Simulation summary

* amorphous Ta2O5 with 4.7 OH per nm², reaction O-H* + MoCl5 → O-MoCl4* + HCl at a full inhibitor layer of (dimethylamino)trimethylsilane (bound by SiMe3(NMe2) + H* → SiC3H9* + C2H7N; 3.9 per nm²), less one molecule per cell,, 1.27 nm² cell, gas at 10 Pa: transition-state theory on optB88-vdW//r2SCAN+rVV10 (remark: not checked against measurements; a product has no bond to the surface, and might desorb; a surface atom is drawn up, over an unknown barrier; from a constrained structure, not a true saddle; one patch of a glass that a learned potential made; the slab has a lower form; the true top may be higher; with estimated vibrations) common logarithm of the net per-site reaction rate in s⁻¹ at 250 °C, competition from other reactions ignored -7.7, common logarithm of the net per-site reaction rate in s⁻¹ at 400 °C, competition from other reactions ignored -6.1, common logarithm of the net per-site reaction rate in s⁻¹ at 550 °C, competition from other reactions ignored -5.0